DFT results

interstitial sodium near the interface between amorphous SiO2 and the underlying amorphous InGaZnO4, 1.7 Å into the amorphous SiO2 from interface 2, bonded to 5 O at charge +1 by HSE06 (remark: one site in one model; shallow levels aren't counted) -> stable charge across the gap of amorphous InGaZnO4 1 e